First-principles data

When monoclinic InGa2Al2P5 [Pm] is calculated with PBE+D3(BJ) (remark: doubtful: it includes the strain energy of another functional's geometry), the mixing enthalpy with respect to Cm Ga3Al2P5 and Cm In3Al2P5 is 7.119 meV atom⁻¹.